Task: estimate the MACE-MPA-0 (machine-learned potential) result for hafnium germanate (space group P4̄m2).
Answer: ΔH_f -2.53 eV/atom

Task: estimate the RPBE result for GaSi₂VO₈ (space group I4̄m2).
Answer: m_e* 2.69 mₑ

Q: What does PBEsol give for Li8VO6 (space group R-3) (+2.25% biaxial strain in the (0001) plane)?
A: The total magnetic moment per atom is 0.07 μB per atom.

Task: estimate the PBE result for LuNi₂Ge₂ (space group I4/mmm).
Answer: calculated bandgap 0.00 eV

Q: What does PBEsol give for a free-standing 2D crystal of HfSn₃S₈?
A: The calculated bandgap is 0.72 eV.

Q: What does PET-OMAD-S (machine-learned potential) give for ordered ZnS₀.₈Se₀.₂ (space group R3m) (uniaxially strained by -0.75% along [112̄0])?
A: The average volume per atom is 19.8 Å3/atom.

Q: What does PBEsol give for Hf3ZrO8 (space group Pmm2) (+1.6% biaxial strain in the (100) plane, other dimensions held)?
A: The strain energy per atom is 6.483 meV atom⁻¹ and the avg. in-plane stress (+ = tension) is 6.239 GPa.

Task: estimate the PBE result for HfTaVC₃ (space group C2/c).
Answer: volumetric mass density 11.21 g/cc, average nearest-neighbour interatomic distance 2.182 Å, cell parameter a 5.474 Å, cell length b 9.400 Å, lattice parameter c 5.461 Å and angle β between the conventional lattice vectors a and c 109.7 °